{"compound": "HP-Bi2O3", "space_group": "P31c", "system": "+1.6% biaxial strain in the (0001) plane", "method": "DFT (PBEsol)", "elastic strain energy [meV atom⁻¹]": 2.887, "average in-plane normal stress (+ tensile, − compressive) [GPa]": 1.769}
{"compound": "monoclinic Pb6S5", "space_group": "C2/m", "system": "-1% isotropic strain within the (001) plane", "method": "HSE06 hybrid DFT", "elastic strain energy [meV atom⁻¹]": 0.844, "average in-plane normal stress (+ tensile, − compressive) [GPa]": -0.489}
{"compound": "trigonal HfSnS4", "space_group": "P-3m1", "system": "+1% isotropic strain within the (0001) plane", "method": "DFT-LDA", "elastic strain energy [meV atom⁻¹]": 2.046, "average in-plane normal stress (+ tensile, − compressive) [GPa]": 1.627}
{"compound": "4H-ZnS", "system": "uniaxial [0001] strain of -0.5%", "method": "BEEF-vdW", "elastic strain energy [meV atom⁻¹]": 0.230, "uniaxial stress σ (positive in tension) [GPa]": -0.567}
{"compound": "orthorhombic VRh", "space_group": "Cmmm", "system": "uniaxial [001] strain of +0.8%", "method": "SevenNet-l3i5 (machine-learned potential)", "elastic strain energy [meV atom⁻¹]": 0.402, "uniaxial stress σ (positive in tension) [GPa]": 1.163}
{"compound": "CuPt-ordered Ga2AsSb", "space_group": "R3m", "system": "+3% biaxial strain in the (0001) plane", "method": "PET-MAD-S 1.6 (machine-learned potential)", "elastic strain energy [meV atom⁻¹]": 17.11, "average in-plane normal stress (+ tensile, − compressive) [GPa]": 3.385}
{"compound": "tetragonal Ti3Co2Cu", "space_group": "P4/mmm", "system": "+3% isotropic strain within the (001) plane", "method": "PET-OMat-S (machine-learned potential)", "elastic strain energy [meV atom⁻¹]": 9.313, "average in-plane normal stress (+ tensile, − compressive) [GPa]": 3.607}
{"compound": "monoclinic CdSbO2F", "space_group": "P21/m", "system": "ε_biax = +1% in the (100) plane, all other strains zero", "method": "DFT-LDA", "elastic strain energy [meV atom⁻¹]": 1.940, "average in-plane normal stress (+ tensile, − compressive) [GPa]": 2.010}
{"compound": "monoclinic Mg3Zn3S2Te3Se", "space_group": "Cm", "system": "uniaxial [010] strain of -1%", "method": "DFT (PBEsol)", "elastic strain energy [meV atom⁻¹]": 0.470, "uniaxial stress σ (positive in tension) [GPa]": -0.584}
{"compound": "rhombohedral Ba2BiNbO6", "space_group": "R-3", "system": "-1% isotropic strain within the (0001) plane", "method": "r2SCAN+D3(BJ)-ATM", "elastic strain energy [meV atom⁻¹]": 2.300, "average in-plane normal stress (+ tensile, − compressive) [GPa]": -2.339}
{"compound": "orthorhombic Cu2CdGeS2Se2", "space_group": "Fmm2", "system": "-2.4% isotropic strain within the (001) plane", "method": "PET-OMAD-S (machine-learned potential)", "elastic strain energy [meV atom⁻¹]": 5.834, "average in-plane normal stress (+ tensile, − compressive) [GPa]": -1.909}
{"compound": "tetragonal ordered Mg0.8Zn0.2O", "space_group": "I4/mmm", "system": "+1.2% isotropic strain within the (001) plane", "method": "rigid-ion Morse (force field)", "elastic strain energy [meV atom⁻¹]": 2.631, "average in-plane normal stress (+ tensile, − compressive) [GPa]": 3.606}
{"compound": "Ca2MgPAs", "space_group": "Cmc21", "system": "+2.4% biaxial strain in the (010) plane", "method": "PET-OMat-S (machine-learned potential)", "elastic strain energy [meV atom⁻¹]": 7.918, "average in-plane normal stress (+ tensile, − compressive) [GPa]": 2.066}
{"compound": "trigonal In2GaP3", "space_group": "P3m1", "system": "-2.25% isotropic strain within the (0001) plane", "method": "DFT (PBEsol)", "elastic strain energy [meV atom⁻¹]": 11.62, "average in-plane normal stress (+ tensile, − compressive) [GPa]": -3.549}
{"compound": "In4Se5S", "space_group": "Cm", "system": "-2.4% uniaxial strain along [010]", "method": "r2SCAN+D3(BJ)", "elastic strain energy [meV atom⁻¹]": 4.283, "uniaxial stress σ (positive in tension) [GPa]": -2.293}
{"compound": "tetragonal B2NP", "space_group": "I-42d", "system": "-2.4% isotropic strain within the (001) plane", "method": "SOGGA11", "elastic strain energy [meV atom⁻¹]": 17.71, "average in-plane normal stress (+ tensile, − compressive) [GPa]": -14.36}
{"compound": "tetragonal Ga6P2As3Sb", "space_group": "P-4m2", "system": "ε_biax = +3% in the (001) plane, all other strains zero", "method": "GFN1-xTB (tight binding)", "elastic strain energy [meV atom⁻¹]": 17.04, "average in-plane normal stress (+ tensile, − compressive) [GPa]": 3.495}
{"compound": "Ge3Si2", "space_group": "R-3m", "system": "+4.5% biaxial strain in the (0001) plane", "method": "PET-OMAD-S (machine-learned potential)", "elastic strain energy [meV atom⁻¹]": 41.35, "average in-plane normal stress (+ tensile, − compressive) [GPa]": 6.314}
{"compound": "chalcopyrite CuAlSe2", "system": "ε_biax = +2% in the (100) plane, all other strains zero", "method": "DFT (PBEsol)", "elastic strain energy [meV atom⁻¹]": 8.118, "average in-plane normal stress (+ tensile, − compressive) [GPa]": 2.925}
{"compound": "tetragonal Pd4Se", "space_group": "P-421c", "system": "ε_biax = -3% in the (001) plane, all other strains zero", "method": "PET-OMat-S (machine-learned potential)", "elastic strain energy [meV atom⁻¹]": 29.63, "average in-plane normal stress (+ tensile, − compressive) [GPa]": -10.69}
{"compound": "tetragonal Ba2BeN2", "space_group": "I4/mmm", "system": "uniaxial [100] strain of +0.75%", "method": "DFT (PBEsol)", "elastic strain energy [meV atom⁻¹]": 0.262, "uniaxial stress σ (positive in tension) [GPa]": 0.640}
{"compound": "orthorhombic Si7C", "space_group": "Amm2", "system": "sheared by +3.38% between the [100] and [001] axes", "method": "Tersoff (force field)", "elastic strain energy [meV atom⁻¹]": 4.613, "shearing stress (τ) [GPa]": 2.575}
{"compound": "wolframite-type MgWO4", "space_group": "P2/c", "system": "-1% isotropic strain within the (001) plane", "method": "SCAN+rVV10", "elastic strain energy [meV atom⁻¹]": 2.294, "average in-plane normal stress (+ tensile, − compressive) [GPa]": -3.081}
{"compound": "tetragonal Rb2SeBr4", "space_group": "I4/mmm", "system": "+1% isotropic strain within the (110) plane", "method": "rSCAN", "elastic strain energy [meV atom⁻¹]": 0.351, "average in-plane normal stress (+ tensile, − compressive) [GPa]": 0.179}